First-principles data

PdRuGeSi (space group Pmn21), lead substituting for silicon, 1-in-8 replacement | mBEEF (remark: doubtful: it includes the strain energy of another functional's geometry) | energy of substitution 2.24 eV
CrN (space group I4/m), iron substituting for chromium, 1-in-12 replacement | SevenNet-l3i5 (machine-learned potential) (remark: doubtful: it relaxed to a cell whose proportions differ from the given one's by over 8%) | energy of substitution 0.74 eV